Computed values

AsP₃ (P-1) / r2SCAN+D3(BJ) / mean distance from As to its 3 nearest neighbours: 2.357 Å
Ba2Ca2Sn2As3P (Cm) / hybrid DFT (HSE06) / mean distance from As to its 3 nearest neighbours: 2.851 Å / mean distance from P to its 3 nearest neighbours: 2.748 Å
Cs₂Ga₂AsPO (Cm) / DFT (r2SCAN) / mean distance from As to its 3 nearest neighbours: 2.518 Å / mean distance from P to its 3 nearest neighbours: 2.448 Å
Y₂Ga₆As₃N₅ (Amm2) / DFT (r2SCAN) / mean distance from As to its 3 nearest neighbours: 2.533 Å
GaB₄As₃PSb (P1) / hybrid DFT (HSE06) / mean distance from As to its 3 nearest neighbours: 2.090 Å
ordered FrZn₀.₅Cd₀.₅Sb₀.₅As₀.₅ (Cm) / DFT (PBEsol) / mean distance from As to its 3 nearest neighbours: 2.554 Å / mean distance from Sb to its 3 nearest neighbours: 2.710 Å